First-principles data

Within DFT-PBEsol, SiC (space group P63mc) (wurtzite structure, in shear on (0001) along [1-100], other stresses relaxed) (remark: not checked against measurements) is found to have an engineering shear strain at the peak stress of 31.5 %.
Within DFT-r2SCAN, indium antimonide (InSb) (space group F-43m, no. 216) (fully relaxed (111)[1-10] shear deformation) (remark: not checked against measurements) is found to have an engineering shear strain at the peak stress of 28 %.